Compound, Symmetry, System, Functional, Remark, Result
Cd1 Cr2 Hf4 Zn1, "Pmmm, #47", 1 + 1 superlattice, TM, doubtful: it includes the strain energy of another functional's geometry, ΔHf 0.00 eV atom⁻¹
Au1 Cu1 Hg1 La1, "C2/m, #12", 2 + 2 superlattice, vdW-DF3-opt2, doubtful: it includes the strain energy of another functional's geometry, ΔHf -0.42 eV atom⁻¹
Pb1 Sn1 Te2, "P3̄m1, #164", 1 + 1 superlattice, LDA, -, calculated band-gap energy 0.00 eV
Cl4 Li2 Mn1, "Cmmm, #65", -, PBEsol, -, cell volume per atom 19.1 Å³/atom
SnGeO4, Cmmm, 1 + 1 superlattice, HSE06, -, D_calc 6.648 g/cm3; avg. NN distance rNN 1.919 Å; unit-cell parameter a 6.423 Å; lattice constant b 6.540 Å; cell parameter along the c axis 3.037 Å; average distance d_avg from Sn to the 6 nearest atoms 2.040 Å
Au1 Cu1 Ga2 Ta8, "P42₁2, #90", 2 + 2 superlattice, r2SCAN, -, D_calc 15.08 g/cm3; avg. NN distance rNN 2.623 Å; unit-cell parameter a 6.324 Å; cell parameter along the c axis 10.18 Å; average distance d_avg from Cu to the 10 nearest atoms 2.640 Å; average distance d_avg from Au to the 10 nearest atoms 2.715 Å
Ca1 N1 Rh1 Si1, "P4/nmm, #129", -, PET-OMat-S (machine-learned potential), -, compression modulus 116 GPa
Al5 Co3 Ge1 Ru3, "Cmm2, #35", 1 + 1 superlattice, r2SCAN, doubtful: it includes the strain energy of another functional's geometry, ΔHf -0.57 eV atom⁻¹